Simulation summary

We ran PBEsol on HgZnSSe (R3m) (-1.5% (0001) biaxial strain) and found that its strain energy is 3.299 meV/atom and its average in-plane stress (tensile positive) is -1.492 GPa. When Sc₃CoAl₃Sn₂ (P6̄2m) (lattice fixed to that of Sc₃CoAl₃Ge₂) is calculated with HSE12s, the N(E) within ~0.2 eV of E_F is 0.205 states/eV per atom. When In₂AlGaSe₆ (P1) is calculated with r2SCAN, the density is 4.824 g/cc, the mean NN distance is 2.416 Å, the cell length a is 6.965 Å, the lattice parameter b is 6.981 Å, the lattice parameter c is 7.008 Å and the average distance between Ga and its 4 nearest neighbours is 2.436 Å. When Ir3Ge (I4/mcm) is calculated with r2SCAN (remark: without LO-TO splitting), the highest phonon wavenumber at q = 0 (without LO–TO splitting) is 292 cm⁻¹.